DFT results

crystal & space group & case & functional & remark & result \\
\hline
monoclinic ZrO2 & P21/c & Cd on Zr's site, charge -2, atom: O with 2 Zr at 1.97 to 2.07 Å and 1 Cd at 2.20 Å, 2.2 Å from the defect & PBEsol ΔSCF on r2SCAN geometries & such values missed their lab check & O 1s binding energy shift with respect to the corresponding site in the pristine bulk -0.77 eV; O 1s BE shift referenced to the mean over O sites in the pristine host -0.99 eV \\
the reaction AlH2Cl* → AlHCl* + H* on W(110) & - & - & rev-vdW-DF2 & this method puts whole depositions too far uphill & reaction energy for separately adsorbed reactants and products -0.17 eV \\
oxygen vacancy (V_O) in amorphous indium gallium zinc oxide with In:Ga:Zn = 3:1:1 & - & Fermi level at the conduction band edge, relative to ½O2 & HISS & a learned potential made the glass; not checked against measurements & standard deviation among samples of the formation energy at the energetically most favorable site, charge +2 0.41 eV; standard deviation among samples of the formation energy at the energetically most favorable site, charge 0 0.12 eV \\
CH3CH2I adsorbed on the Ru(0001) surface & - & - & detailed balance with unit sticking on r2SCAN+rVV10//rev-vdW-DF2 & the same calculation in rev-vdW-DF2 missed its lab check on binding energies & base-10 logarithm of the desorption rate constant in s⁻¹ at 200 °C -0.8; base-10 logarithm of the desorption rate constant in s⁻¹ at 300 °C 2.1; base-10 logarithm of the desorption rate constant in s⁻¹ at 400 °C 4.1 \\
the gas-phase reaction Rh(CH2CHCH2)(CO)2 → Rh(CO)2 + CH2CHCH2 & - & - & a collision-limit estimate on PBE0-D3(BJ) with Lindemann falloff & not checked against measurements & decadic logarithm of the maximum rate coefficient in s⁻¹ at 300 °C in 100 Pa of N2 -8.3 \\
clean NiSi(010) surface (indexed in Pnma with b as the shortest axis) & - & surface Si atom (bonded to 4 Ni and Si, and to Si of the adsorbate; 0.1 Å above the adsorbate-free surface's top heavy atom) beside reacted SiHCl3 (split into Cl2HSi (on Ni and Si) and Cl (on Si)), adsorbate coverage of 0.89 per nm² & r2SCAN on r2SCAN+rVV10 geometries & the thin slab distorts; the surface is metastable, as it has a lower form; other products may be lower & Bader effective charge of silicon in the ground state 0.47 e; final-state Bader charge of Si, including the core-hole charge -0.77 e \\
a-In-Ga-O (cation ratio In:Ga = 3:1) & - & In atom (bonded to 5 O; 2.60 Å from the defect) at interstitial H (charge -1; as a hydroxyl; nearest metals In at 2.4 Å, In at 2.5 Å, In at 2.6 Å, Ga at 2.9 Å and In at 2.9 Å) & LAK on r2SCAN geometries & such values missed their lab check, which had only other elements; a learned potential made the glass; it may ionize in a larger cell; metals trap two of the electrons, and in HSE06 such forms are almost never as stable as charge +1 & C_Q (e²qQ/h) of ¹¹⁵In -185 MHz \\
amorphous InGaZnO4 quenched at 270 K/ps & - & In atom (bonded to 6 O; 3.70 Å from the defect) at an O vacancy (charge +2; the missing O was bonded to 3 In and 1 Ga; nearest metals In at 2.2 Å, In at 2.3 Å, Ga at 2.3 Å, In at 2.7 Å and In at 3.4 Å) & LAK on r2SCAN geometries & such values missed their lab check, which had only other elements; a learned potential made the glass; the structure isn't a minimum in HSE06; the sign means little, as η is near 1 & C_Q (e²qQ/h) of ¹¹⁵In 281 MHz \\
gas-phase reaction Mo(C2Me2)(CO)5 → Mo(C2Me2)(CO)4 + CO & - & C2Me2: 2-butyne & ωB97M-V//PBE0-D3(BJ) & this method missed its lab check & BDE_298 83.2 kJ mol⁻¹; ΔG (298 K, 1 bar) 39 kJ mol⁻¹; ΔG (500 K, 1 bar) 9 kJ mol⁻¹; ΔG (700 K, 1 bar) -20 kJ mol⁻¹ \\
α-Al2O3 (0001) (hydroxylated, bridging OH: 15.3 nm⁻²) & - & surface O atom (bonded to 2 Al, and to Zr of the adsorbate; level with the adsorbate-free surface's top heavy atom; one of 2 alike) beside the adsorbed product of the step O-H* + O-ZrCl3* → (O)2ZrCl2* + HCl (earlier: ZrCl4 binds at O-H and loses Cl as HCl), adsorbate coverage of 0.73 per nm² & r2SCAN on r2SCAN+rVV10 geometries & the product may have lower forms & Bader effective charge of oxygen in the ground state -1.43 e; final-state Bader charge of O, including the core-hole charge -0.86 e \\
free pair of neutral germanium and antimony atoms & - & lowest electronic state found, relative to the separated-atom limit & scalar-relativistic Hartree-Fock & not checked against measurements & interaction energy at a separation of 1.3 Å 49.39 eV; interaction energy at a separation of 1.4 Å 32.72 eV; interaction energy at a separation of 1.5 Å 21.58 eV; interaction energy at a separation of 1.6 Å 14.02 eV; interaction energy at a separation of 1.8 Å 5.388 eV; interaction energy at a separation of 2 Å 1.621 eV \\
amorphous indium gallium zinc oxide with an atomic ratio of In:Ga:Zn = 2:3:1 & - & O atom (bonded to 1 In and 2 Ga; 2.60 Å from the defect) at an O vacancy (charge 0; the missing O was bonded to 1 In and 2 Ga; nearest metals Ga at 1.4 Å, Ga at 1.7 Å, In at 2.3 Å, Ga at 3.5 Å and Zn at 3.6 Å) & HSE06 on r2SCAN geometries & such values missed their lab check; a learned potential made the glass & ¹⁷O quadrupolar coupling constant C_Q 5.87 MHz \\